Computed values

HSE06 with spin-orbit coupling run on PbGeTeSe (#160) finished: coefficient of the k-linear term in the conduction-band-edge spin splitting calculated with HSE06 = 2.16 eV Å, overall proportion of CBM spin polarization along one axis from HSE06 = 57 %, direct–fundamental bandgap difference ΔEg in HSE06 with SOC = 0.08 eV, HSE06-calculated overall uniaxial share of spin polarisation at the valence band edge = 50 %, valley splitting energy at the top of the valence band with the HSE06 hybrid functional = 0.000 meV, Rashba character of the spin texture around the conduction band minimum in HSE06 = 94 %
DFT (r2SCAN) run on Ca2HgGe (#225) finished: density ρ = 5.82 g/cm3, energy relative to competing phases = 9 meV/atom, cohesive energy = 2.80 eV per atom
DFT (r2SCAN) run on Cs2NaFeF6 (Fm-3m), (110) surface finished: surface energy per unit area = 0.4 J m⁻²
r2SCAN with the gap of HSE06, with independent particles run on InRhO3 (Pnma), gap: HSE06, wavelength: 193, period: 100, width: 30, height: 150 finished: n (film, λ = 193 nm) = 2.32, k_film(193 nm) = 1.58
DD-RSH-CAM with spin-orbit coupling run on Na2LaSbS4 (#5) finished: calculated minimum direct energy gap less the fundamental gap with the dielectric-dependent range-separated hybrid DD-RSH-CAM = 0.00 eV
DFT (r2SCAN) run on antiperovskite Nd3InN finished: unscreened plasma frequency ωp from the r²SCAN functional = 3.20 eV, line resistivity at 8 nm linewidth and 300 K (square cross-section, r2SCAN) = 55.7 uOhm cm, electrical resistivity due to phonon scattering at 77 K, calculated with Ziman's formula and the r2SCAN functional = 5.28 uOhm cm, electron transport lifetime τtr at room temperature (Drude model, r2SCAN) = 15.0 fs, temperature coefficient of the phonon-limited resistivity at room temperature in r2SCAN = 0.373 % per K, ρ_max/ρ_min over crystal directions in r2SCAN = 1.00
Boltzmann equation in PET-MAD, on a structure that the potential relaxed and DFT didn't run on CuAu2O4 (#88), temperature: 300 finished: relative weight of the Wigner coherence term in κ_lat at room temperature (BTE with an ML interatomic potential) = 1.09 %, relative contribution of four-phonon processes to the scattering of heat-carrying modes at room temperature, from the Boltzmann transport equation with a machine-learned potential = 4.3 %, cutoff MFP giving half of the total lattice thermal conductivity at room temperature by the BTE with a machine-learned force field = 80.2 nm, aa component of the lattice thermal conductivity tensor at room temperature (phonon Boltzmann equation, ML interatomic potential) = 20.97 W/m·K, κph,b (300 K, MLIP + BTE) = 20.97 W/m·K, phonon thermal conductivity along the c axis at room temperature from the BTE with an ML potential = 18.89 W/m·K
AMSET without the carriers' screening of phonons (r2SCAN's bands fitted to HSE06's, with spin-orbit coupling) run on RuP4 (C2/c), temperature: 600, bands: hse06, carriers: holes, doping: 19 finished: μp at 600 K from AMSET = 50 cm²/(V s), hole mobility μh at 600 K along the second-highest-mobility axis (AMSET) = 47 cm²/(V s), relative contribution of polar optical phonons to hole scattering in the pure crystal at 600 K = 94 %, Fröhlich scattering rate for holes in the pristine material at 600 K = 35.5 per ps, hole drift mobility μ computed using AMSET at a carrier density of 10¹⁹ cm⁻³ and 600 K = 35 cm²/(V s), AMSET electrical conductivity at 600 K for a hole concentration of 10¹⁹ cm⁻³ = 56 S/cm
r2SCAN+rVV10 run on Ti3Ru3SiP2 (P-62m) finished: bulk modulus = 234 GPa
DFT (r2SCAN) run on LaSbSiO6 (P-6c2) finished: average volume per atom = 13 Å^3/atom
r2SCAN+rVV10 run on Au2Zn3(01-11) surface (#164) finished: surface energy per unit area = 0.9 J m⁻²
r2SCAN+U run on Sr3CaMn2O8 (#99) finished: bulk modulus = 142 GPa
Meep, on r2SCAN with the gap of HSE06 run on Sc2Ti3O9 (#9) finished: metalens zone efficiency at 365 nm = 84 %
r2SCAN+rVV10 run on GaCl2F (#71) finished: average volume per atom = 19 Å^3/atom
DFT (r2SCAN) run on wurtzite manganese monoxide finished: bulk modulus = 118 GPa [measured: MnO (rocksalt, Fm-3m): bulk modulus 154 GPa]
Boltzmann equation in r2SCAN run on ZnBe2O3 (#119), temperature: 300 finished: Tr(κL)/3 (r2SCAN, T = 300 K) = 46.6 W/m·K, lowest directional κL at room temperature (r2SCAN, phonon BTE) = 27.35 W/m·K, r2SCAN Boltzmann-transport lattice thermal conductivity anisotropy (highest/lowest direction) at room temperature = 2.05, mean phonon Γ/ω at room temperature (r2SCAN BTE) = 0.62 %, off-diagonal share of the lattice thermal conductivity at room temperature from r2SCAN Boltzmann transport = 0.41 %